Calculated properties

## LaYGaSn (Amm2)
r²SCAN results
E_f: -0.8 eV atom⁻¹